Simulation summary

3H-decorated Si vacancy near the HfO2/Si(001) interface, depth 3.1 Å in the Si, upper (001) face against HfO2, interface 1 by HSE06 (remark: one site in one model; this method missed its lab check) => isotropic 29Si hyperfine parameter at the most spin-polarized atom in charge state 0 -272.6 MHz
a Ge vacancy near the interface of SiO2 on Si0.75Ge0.25(110) strained to Si, 8.7 Å into the Si0.75Ge0.25 from interface 1, at a site bonded to 2 Ge + 2 Si by HSE06 (remark: one site in one model; this method missed its lab check) => isotropic 29Si hyperfine parameter at the most spin-polarized atom in charge state +1 -308.0 MHz